formula	case	method	remark	result
amorphous TeO2	reaction Te-O + H2O → Te-OH + H-O of one molecule with one Te-O bond, at one 2.13 Å bond picked for a low transition state, with the attacked Te bonded to 4 O, and the leaving O to 2 Te at an angle of 112° to the bond	transition-state theory on r2SCAN+rVV10	not checked against measurements; a learned potential made the glass; other bonds change too; includes the molecule's move from another atom, where it may react more easily; a higher saddle may lie on the way; no tunnelling or back reaction	lg A at 25 °C (prefactor A in s⁻¹, incl. ZPVE contribution) 14.1; log₁₀ of the elementary-step rate constant in s⁻¹ once the molecule has reached the bond, at 400 °C 8.6; lg A at 400 °C (prefactor A in s⁻¹, incl. ZPVE contribution) 13.5; log₁₀ of the elementary-step rate constant in s⁻¹ once the molecule has reached the bond, at 900 °C 10.6; lg A at 900 °C (prefactor A in s⁻¹, incl. ZPVE contribution) 13.4
homogeneous gas-phase protolytic reaction between BBr$_3$ and PH$_3$ producing BBr$_2$PH$_2$ and HBr	-	ωB97X-D3(BJ)	-	S(TS) − S(separated reactants) at 298 K and 1 bar on the singlet spin surface -135.1 J/(mol K); ΔZPE‡ (singlet, relative to separated reactants) -2.2 kJ mol⁻¹